First-principles data

rev-vdW-DF2 predicts that the band of the Hf-Cl stretch of Cl bonded to Hf (2 modes per cell) at the reacting site after the step O-H* + HfCl4 → O-HfCl3* + HCl on AlN(10-10), with one OH on each top Al and one H on each top N (0.9 nm² cell) (remark: the product may have lower forms; less sure, as it couples to atoms that were held) has a harmonic band position averaged over modes with intensities as weights of 328 cm-1.
rev-vdW-DF2 gives the decomposition of chemisorbed or physisorbed SiI3CH3 to surface-bound SiI2CH3 and I on Si/Ti-terminated Ti5Si3(0001) (remark: the program warned about an electronic state; it probably has a faster way to split; DFT didn't follow the whole path) a stretched Si-I bond length in the TS geometry (bond breaking) of 2.55 Å, a ν_imag of the transition state (magnitude, slab frozen) of 116 cm-1, a net QTAIM charge on the adsorbate in the transition state of -0.30 e and a zero-point energy contribution to the forward activation barrier of -0.01 eV.
rev-vdW-DF2 on r²SCAN+rVV10 geometries gives the reaction Al-O + NH3 → Al-NH2 + H-O of one molecule with one Al-O bond in amorphous Al2SiO5 (at one 1.8 Å bond picked as typical, with the attacked Al bonded to 4 O, and the leaving O to 1 Si and 2 Al at angles of 92° and 138° to the bond) (remark: barely checked against measurements; a learned potential made the glass; other bonds change too; probably about 0.2 eV too low, to judge by coupled cluster on molecules; the search is unsure in glasses with a metal) an E(TS) − E(free molecule) − E(empty glass) of 2.60 eV and a transition-state energy above the molecule's lowest state beside the bond of 2.64 eV.
hybrid DFT (HSE06) predicts that nitrogen vacancy near the a-Al2O3/a-Si3N4 interface (1.8 Å into the amorphous Si3N4 from interface 2, at a site bonded to 3 Si) (remark: one site in one model) has a total spin magnetic moment (q = -1) of 0.00 μ_B and a d(Si–Si), shortest across the vacancy in the -1 charge state of 2.26 Å.
hybrid DFT (HSE06) predicts that Fe on Ga's site next to S on N's site in wurtzite GaN (P63mc) (charge 0, spin 2, about Cs symmetry, nucleus: Ga with 4 N at 1.91 to 1.97 Å, 3.23 Å from the atom with the most spin, mean of 2 alike) (remark: the isotropic part lacks core polarization) has a gallium-69 contact hyperfine constant of 11.2 MHz and a b(⁶⁹Ga) (axial hf term, A∥ = a + 2b) of 0.82 MHz.
r²SCAN+rVV10 predicts that the band of the N-H stretch of weakly hydrogen-bonded NH bonded to two Si (3 modes per cell) at the reacting site before the step N-H* + HfBr4 → N-HfBr3* + HBr on β-Si3N4(0001) functionalized with NH2 at 6.0/nm² and NH at 6.0/nm² (1.5 nm² cell) (remark: such values missed their lab check in r2SCAN+rVV10) has a harmonic band position averaged over modes with intensities as weights of 3394 cm-1 and a harmonic freq. (deuterated, H → D) of 2479 cm-1.
DFT (r2SCAN) predicts that an O atom (bonded to 3 In; to 4 In without the defect; 3.48 Å from the defect) at an O vacancy holding one H (charge -1; as H on metal; the missing O was bonded to 2 In and 1 Zn; nearest metals In at 1.4 Å, In at 2.0 Å, Zn at 3.1 Å, Zn at 3.2 Å and In at 3.7 Å) in amorphous In-Zn oxide (In:Zn = 2:1) (remark: such values missed their lab check; a learned potential made the glass; metals trap two of the electrons, and in HSE06 such forms are almost never as stable as charge +1; includes a lasting rearrangement of the glass) has a nuclear quadrupole coupling constant C_Q of ¹⁷O of 5.20 MHz and an asymmetry ηQ of the quadrupole coupling tensor of 0.50.
RPBE//r²SCAN+rVV10 gives the reaction O-AlMeCl* + O3 → O-AlCl(CH2-OOOH)* (oxidant's insertion; following O-H* + AlMe2Cl → O-AlMeCl* + CH4; the grafted Al is bonded to one O and two OH of the surface) on hydroxylated α-Al2O3(0001), with 15.3 bridging OH per nm² (1.37 nm² cell) (remark: not checked against measurements; a barrierless path may exist; one determinant describes ozone poorly) an Ea from the adsorbed state of 0.56 eV, a transition state energy with respect to the isolated reactants of 0.66 eV, a barrier for the reverse reaction of 2.02 eV and an effective energy barrier (largest climb from any state to any later state on the path) of 0.66 eV.
PBEsol ΔSCF on r²SCAN+rVV10 geometries predicts that a Ge atom (in Cl3Ge; bonded to 3 Cl, and to 3 O of the surface) of reacted GeCl4 (split into Cl3Ge (on Hf and O) and Cl (on Hf)) on hydroxyl-covered monoclinic HfO2(-111) with OH densities of 2.3 nm⁻² (terminal) and 2.3 nm⁻² (bridging) (coverage 0.76 per nm²) (remark: its lab check passed, but had no case like this; a 3p hole stands in for the 3d one; other products may be lower) has a Ge 3d5/2 core ionization energy (relative to the vacuum level of the surface with no adsorbate, calibrated using one experimental peak) of 36.64 eV.
PBE0-D3(BJ)//ωB97X-D3(BJ) predicts that the gas-phase abstraction HfCl4 + GeH3 → HfCl3 + GeH3Cl (remark: the same calculation in ωB97M-V missed its lab check on transition metals' reaction enthalpies; strong spin-orbit coupling is left out) has an enthalpy change from reactants to products at 298 K of 89.3 kJ/mol.
r²SCAN ΔSCF on r²SCAN+rVV10 geometries predicts that a Xe atom (no bond to the surface) of reacted XeF2 (split into Xe (with no bond to the surface) and 2 × F (on Si)) on Si(100)-(2×1), with one NH2 and one H on each dimer, and every NH2 on the same side of the row (coverage 0.85 per nm²) (remark: its lab check passed, but had no case like this; other products may be lower) has a Xe 3d5/2 core ionization energy (relative to the vacuum level of the surface with no adsorbate, calibrated using one experimental peak) of 675.13 eV.
PBE0-D3(BJ)//ωB97X-D3(BJ) predicts that the formation of SiHCl2SiHCl2 from SiHCl3 and SiHCl via gas-phase insertion (remark: the same calculation in ωB97M-V missed its lab check on activation energies) has a H(TS) − H(separated reactants) at 298 K on the singlet (S = 0) surface of -14.6 kJ/mol.
r²SCAN+rVV10 predicts that the etch step (*Ge)GeBr3 + HF(g) + H2O(g) → *GeH + GeBr3F(g) + H2O(g) (HF breaking the last Ge-Ge back bond, with H2O as the proton's relay) on H-covered Ge(111) with one adatom bound to each topmost Ge (1.25 nm² cell) (remark: its k-points omit Γ, so the gap may be too wide) has an E_LUMO − E_vac of the slab (after the step, any gaseous product desorbed) of -3.20 eV.
DFT (r2SCAN) gives tetragonal Al3Nb (I4/mmm) (D022 structure, under a constant hydrostatic pressure of 4 GPa, in tension along [001], other stresses relaxed, stress and strain counted from the hydrostatic state) (remark: past the first instability in r2SCAN) an interatomic distance for the most elongated Al–Al neighbor pair under 32.5% tensile strain of 3.369 Å.
r²SCAN+rVV10//rev-vdW-DF2 gives the reaction RuF* → Ru* + F* on Ru/Si-terminated CsCl-type RuSi(110) precovered with 14.4 Ru per nm² (0.97 nm² cell) (remark: the same calculation in rev-vdW-DF2 missed its lab check on clean surfaces' barriers; the surface itself rearranges; the program warned about an electronic state) an ETS − EIS, with the adsorbed reactant as initial state of 0.74 eV, a reverse barrier referenced to the products adsorbed separately of 0.97 eV and a ΔΔE_TS (covered − clean, each vs. gas phase) of -2.10 eV.
DFT (PBEsol) predicts that the band of the skeletal bend at CH bonded to two C and Hf (the lower in wavenumber of 2 such; 4 modes per cell) at the reacting site after the step O-Hf(C5H5)2Cl* + H2O → O-Hf(C5H5)2(OH)* + HCl (earlier: HfCp2Cl2 binds at O-H and loses Cl as HCl) on Q³ α-cristobalite SiO2(101) surface (4.9 SiOH nm⁻²) (1.6 nm² cell) (remark: not checked against measurements; another conformer than in r2SCAN+rVV10; the product may have lower forms) has an IIR per cell (E ⊥ surface) of 3.1 km/mol.